First-principles data

IrO2 (P4_2/mnm, tetragonal), vacancy-mediated migration of cobalt, substitutional on the Ir site, paired with V_Ir by optB86b-vdW on r2SCAN geometries => magnetic moment of Co in the lowest-energy state 0 μ_B
Cu (Fm-3m, cubic), interstitial H paired with Co substituting for Cu, supercell of 108 sites, pair distance 1.82 Å, 4 shared host neighbours, H with 5 neighbouring Cu by r2SCAN meta-GGA (remark: a lower filling of the d orbitals may be missing) => local magnetic moment on Co 1.78 μ_B, local magnetic moment on H 0.01 μ_B
AlOs (Pm-3m, cubic), vacancy-mediated migration of cobalt, substitutional on the Al site, paired with V_Al by optB86b-vdW on r2SCAN geometries => transition-state cobalt magnetic moment 0.84 μ_B